DFT-HSE06 gives the (11-20) surface of RbCdIrCl6 (P312) (6.5 Å film) a calculated minimum direct band gap of 2.420 eV.
DFT-PBEsol predicts that CsNa₂TaS₄ (I4̄2m) has a calculated minimum direct band gap of 2.530 eV.
DFT-HSE06 predicts that a (110)-oriented surface of BaCuBi (I4₁md) (6.6 Å film) has a calculated minimum direct band gap of 1.010 eV.
DFT (LDA) predicts that the (100) surface of AgZnAsO4 (I-4) (12.4 Å film) has a calculated minimum direct band gap of 1.075 eV.
DFT-HSE06 predicts that SiN₂ (Pa3̄) has a calculated minimum direct band gap of 7.461 eV.
DFT (LDA) gives a (010)-oriented surface of Ga₂AlPAs₂ (Imm2) (17.8 Å film) a calculated minimum direct band gap of 1.325 eV.
HSE03+SOC gives a (110)-oriented surface of ordered Sn₀.₂₅Ge₀.₇₅ (Imm2) (11.9 Å film, hydrogen-capped) a calculated minimum direct band gap of 0.867 eV.
HISS predicts that the (11-20) surface of InAl3PAs3 (P3m1) (6.1 Å film) has a calculated minimum direct band gap of 1.909 eV.
N12-SX predicts that a (112̄0)-oriented surface of YAlCO (P6₃mc) (5.1 Å film) has a calculated minimum direct band gap of 1.374 eV.
DFT-r2SCAN gives a (100)-oriented surface of Cs₂AgAuCl₆ (I4/mmm) (3.6 Å film) a calculated minimum direct band gap of 1.536 eV.
HISS gives the (001) surface of MgAl2GeO6 (C2/c) (10.0 Å film) a calculated minimum direct band gap of 5.416 eV.
mTASK predicts that Ag2SiTe3 (Cmc21) has a calculated minimum direct band gap of 1.467 eV.
HSE06+D3 gives a sheet of SnPt₂S₂Se₄ (C2/m) (2 layers) a calculated minimum direct band gap of 1.943 eV.
r2SCAN+D3(BJ) predicts that a sheet of In₂S₂Se (R3̄m) (2 layers) (remark: doubtful: the cells may differ in a second way, such as a distortion that only some of them made, so their differences needn't come from the stated change) has a calculated minimum direct band gap of 1.438 eV.
HISS+SOC predicts that the (100) surface of MgCd2Se3 (C2/m) (11.8 Å film) has a calculated minimum direct band gap of 1.874 eV.
In experiments on bulk SnS (orthorhombic, Pnma), the smallest direct gap is 1.3 eV. DFT-HSE06 gives a sheet of tin(II) sulfide (Cmc2₁) (5 layers) a calculated minimum direct band gap of 1.695 eV.
DFT-r2SCAN predicts that a (100)-oriented surface of Ba₂TiSe₄ (I4/mmm) (4.9 Å film) has a calculated minimum direct band gap of 1.298 eV.
rVV10 gives a sheet of In₂ZrI₆ (R3̄) (3 layers) a calculated minimum direct band gap of 1.375 eV.
GW (G0W0 from r2SCAN) predicts that ScBN2 (P3m1) has a calculated minimum direct band gap of 3.229 eV.
DFT-HSE06 gives a (112̄0)-oriented surface of ordered Cd₀.₂Hg₀.₈Se₀.₄Te₀.₆ (R3m) (9.0 Å film) (remark: doubtful: the cells may differ in a second way, such as a distortion that only some of them made, so their differences needn't come from the stated change) a calculated minimum direct band gap of 1.422 eV.
DFT-HSE06 predicts that a (100)-oriented surface of ordered Cs₀.₂Rb₀.₈F (C2/m) (11.6 Å film) has a calculated minimum direct band gap of 5.521 eV.
DFT-HSE06 gives ordered CdS₀.₇₅Se₀.₂₅ (C2/m) a calculated minimum direct band gap of 0.839 eV.
DFT-HSE06 gives the (11-20) surface of MgCd2HgTe4 (P3m1) (11.5 Å film) a calculated minimum direct band gap of 1.992 eV.
HISS gives CuAsSe₂ (Pna2₁) a calculated minimum direct band gap of 0.935 eV.